Q: What does DFT (r2SCAN) give for the (Si(N)–Si(N)) defect complex in β-silicon nitride (in its lowest form at each charge) (remark: the pair may not be bound; not checked against measurements)?
A: The transition level above valence band (+2/0) is 0.53 eV, the pressure coefficient of the transition level's height above the valence band (+2/0) is -1 meV/GPa and the pressure coefficient of the transition level's depth below the conduction band (+2/0) is 15 meV/GPa.

Q: What does HSE06 on r2SCAN geometries give for an extra Ta atom in organosilicate glass (SiCOH) with two methyl groups to three Si (mean over cells' lowest sites) (remark: not checked against measurements; the glass is a bond-switching model)?
A: The transition level above valence band (+2/+1) is 2.31 eV and the transition level above valence band (+1/0) is 4.02 eV.

Q: What does hybrid DFT (HSE06) give for Nb(Al) in Al4Sb3As (No. 215) (an ordered alloy) (remark: spin-orbit coupling matters here, and is left out; less sure for a partly filled d or f shell)?
A: The transition level above valence band (+1/0) is 0.17 eV and the transition level below conduction band (+1/0) is 1.25 eV.

Task: estimate the hybrid DFT (HSE06) result for P(Sb) in stibnite antimony trisulfide (No. 62) (on the 4c site with 6 S neighbours at a mean 2.84 Å) (remark: a lower state may be missing; a charge may not be stable).
Answer: transition level above valence band (0/-2) 1.56 eV and transition level below conduction band (0/-2) 0.27 eV

Task: estimate the r2SCAN+rVV10 with HSE06 band edges result for Au(Mo) in orthorhombic molybdenum trioxide (remark: spin-orbit coupling matters here, and is left out; less sure for a partly filled d or f shell; a charge may not be stable; the carriers may be the host's own; the host's gap is unsure).
Answer: transition level above valence band (-3/-4) 2.96 eV and transition level below conduction band (-3/-4) 0.29 eV

Q: What does DD-r2SCAN give for N on O's site next to Zn on Al's site in alpha-Al2O3 (R-3c) (in its lowest form at each charge) (remark: the pair may not be bound; its two charges lie on unlike sites or axes; not checked against measurements)?
A: The transition level above valence band (-1/-2) is 5.04 eV, the pressure coefficient of the transition level's height above the valence band (-1/-2) is 14 meV/GPa and the pressure coefficient of the transition level's depth below the conduction band (-1/-2) is 36 meV/GPa.

Task: estimate the hybrid DFT (HSE06) result for Ca(Al) in InAl3P4 (No. 215) (an ordered alloy) (remark: not converged with the cell's size; the host's gap may be too narrow; not checked against measurements).
Answer: transition level above valence band (0/-1) 0.36 eV and transition level below conduction band (0/-1) 2.05 eV

Q: What does hybrid DFT (HSE06) give for Ca(La) in rhombohedral perovskite lanthanum aluminate (in its lowest form at each charge) (remark: not checked against measurements)?
A: The transition level above valence band (0/-1) is 0.27 eV.

Q: What does DFT (r2SCAN) give for the (Y(Zr)–Ta(Zr)) defect complex in monoclinic zirconia (in its lowest form at each charge) (remark: its two charges lie on unlike sites or axes; not checked against measurements)?
A: The transition level above valence band (0/-1) is 4.04 eV, the pressure coefficient of the transition level's height above the valence band (0/-1) is 14 meV/GPa and the pressure coefficient of the transition level's depth below the conduction band (0/-1) is -13 meV/GPa.

Task: estimate the DD-RSH-CAM result for interstitial F in Si2CN4 (Aea2) (remark: a lower state may be missing; the guest may have taken a host atom's site; the carriers may be the host's own; a charge may not be stable; this method missed its lab check).
Answer: transition level above valence band (+1/0) 0.17 eV

Task: estimate the hybrid DFT (HSE06) result for Sc on Hf's site next to interstitial Cu in monoclinic HfO2 (P21/c) (net spin 1 μB at charge +1 and 0 μB at charge 0).
Answer: transition level above valence band (+1/0) 2.84 eV and transition level below conduction band (+1/0) 2.88 eV

Q: What does hybrid DFT (HSE06) give for the (H(i)–Al(Zr)) defect complex in HfZrO4 (HZO) (No. 7) (net spin 1 μB at charge +1 and 0 μB at charge 0) (remark: the same atoms are lower as another defect; the host itself traps this carrier about as well)?
A: The transition level above valence band (+1/0) is 0.51 eV and the transition level below conduction band (+1/0) is 5.11 eV.

Task: estimate the DFT (r2SCAN) result for the (Sn(Ga)–O(N)) defect complex in α-gallium nitride (in its lowest form at each charge) (remark: the pair may not be bound; not checked against measurements).
Answer: transition level above valence band (+2/0) 1.89 eV, pressure coefficient of the transition level's height above the valence band (+2/0) 4 meV/GPa and pressure coefficient of the transition level's depth below the conduction band (+2/0) 32 meV/GPa

Q: What does DD-RSH-CAM give for Ba(Te) in paratellurite (tellurium dioxide) (remark: the host's gap may be too wide)?
A: The transition level above valence band (0/-2) is 1.78 eV and the transition level below conduction band (0/-2) is 3.19 eV.

Q: What does hybrid DFT (HSE06) give for the (C(i)–Ge(C)) defect complex in cubic diamond (carbon) (in its lowest form at each charge) (remark: the spin is unsure)?
A: The transition level above valence band (0/-1) is 3.04 eV, the pressure coefficient of the transition level's height above the valence band (0/-1) is 0 meV/GPa and the pressure coefficient of the transition level's depth below the conduction band (0/-1) is 6 meV/GPa.

Q: What does hybrid DFT (HSE06) give for W(Ga) in luzonite Ga3AlAs4 (an ordered alloy) (remark: spin-orbit coupling matters here, and is left out; less sure for a partly filled d or f shell)?
A: The transition level above valence band (+1/0) is 0.98 eV and the transition level below conduction band (+1/0) is 0.69 eV.

Q: What does r2SCAN+rVV10 give for free-standing phosphorene monolayer with Ni at one P site (remark: such values missed their lab check)?
A: The transition level above valence band (0/-1) is 0.63 eV, the transition level below conduction band (0/-1) is 0.40 eV and the transition level relative to the vacuum level (0/-1) is -4.57 eV.

Q: What does r2SCAN+rVV10 with HSE06 band edges give for Pt(Bi) in α-bismuth selenide (remark: spin-orbit coupling matters here, and is left out; less sure for a partly filled d or f shell; a charge may not be stable; this method missed its lab check)?
A: The transition level above valence band (+1/-1) is 0.73 eV and the transition level below conduction band (+1/-1) is 0.08 eV.

Task: estimate the hybrid DFT (HSE06) result for V(Al) in zinc-blende aluminum arsenide (net spin 2 μB at charge -1 and 1 μB at charge -2) (remark: the spin is unsure).
Answer: transition level above valence band (-1/-2) 1.04 eV and transition level below conduction band (-1/-2) 1.04 eV

Q: What does DD-RSH-CAM give for interstitial Al in ZrSiO4 (I41/amd) (remark: a lower state may be missing; this method missed its lab check)?
A: The transition level above valence band (+3/+1) is 5.91 eV, the transition level below conduction band (+3/+1) is 2.09 eV, the transition level above valence band (+1/0) is 6.42 eV and the transition level below conduction band (+1/0) is 1.58 eV.

Task: estimate the DD-r2SCAN result for the (O(C)–N(C)) defect complex in 4H-silicon carbide (on the hexagonal site of C and the quasi-cubic site of C, net spin 1 μB at charge 0 and 0 μB at charge -1, in a metastable form at charge 0) (remark: one charge is never the lowest (negative U); it has rearranged away from the named sites).
Answer: transition level above valence band (0/-1) 2.85 eV and transition level below conduction band (0/-1) 0.65 eV

Q: What does r2SCAN with HSE06 band edges give for Re(Al) in GaAl7N8 (No. 8) (an ordered alloy, on the 4b site with 4 N neighbours at a mean 1.89 Å) (remark: spin-orbit coupling matters here, and is left out; less sure for a partly filled d or f shell; an unsure finite-size correction; the host's gap may be too narrow)?
A: The transition level above valence band (+3/+2) is 0.71 eV and the transition level below conduction band (+3/+2) is 4.52 eV.

Task: estimate the hybrid DFT (HSE06) result for As on Al's site in Ga3AlP4 (P-43m) (an ordered alloy).
Answer: transition level above valence band (+2/+1) 0.94 eV, transition level below conduction band (+2/+1) 1.35 eV, transition level above valence band (+1/0) 1.36 eV and transition level below conduction band (+1/0) 0.93 eV

Task: estimate the rev-vdW-DF2 result for NH3-for-Se substitution in a suspended 2H-WSe2 monolayer (remark: the same atoms are lower as another defect; such values missed their lab check).
Answer: transition level above valence band (+1/0) 0.19 eV, transition level below conduction band (+1/0) 1.41 eV, transition level relative to the vacuum level (+1/0) -5.12 eV, transition level above valence band (0/-1) 1.66 eV, transition level below conduction band (0/-1) -0.06 eV and transition level relative to the vacuum level (0/-1) -3.65 eV